DFT results

The (021) surface of Zn16Ti7GeO32 in C2/m was studied in r2SCAN, where its E$_{surf}$ equals 1.11 J/m^2. A (110) slab of ordered Mg$_{0.75}$Zn$_{0.25}$Se in P-43m was studied in r2SCAN, where its E$_{surf}$ equals 0.51 J/m^2.